First-principles data

Q: What does r2SCAN give for CaF2 (space group Pnma)?
A: The harmonic ρc_v(298 K) from r2SCAN is 2.94 MJ/(m³·K).